crystal; symmetry; method; result
MgZrSe3; P21/m; r2SCAN+rVV10; "mean on-site interatomic force constant (IFC) for Mg 72 N/m; mean on-site interatomic force constant (IFC) for Zr 150 N/m; mean on-site interatomic force constant (IFC) for Se 108 N/m"
HgMgS2; P-4m2; r2SCAN + spin-orbit coupling; "σ_aa/τ at zero doping and T = 900 K 0.00069 ×10¹⁸ per Ω m s; c-axis electrical conductivity per relaxation time σ/τ of the undoped material at 900 K 0.00057 ×10¹⁸ per Ω m s"